{"compound": "Y3Sc2S7", "space_group": "C2/m", "method": "DFT (r2SCAN)", "VLT (10 nm film) [%]": 88, "width of the energy range where the principal components of Re ε differ in sign [eV]": 0.68, "interband ε2 averaged over 800–2500 nm": 3.9}
{"compound": "K3Bi3NpS8", "space_group": "R-3m", "system": "237Np Mössbauer spectrum", "method": "r2SCAN+rVV10", "neptunium isomer shift referenced to NpAl2 [mm/s]": -6}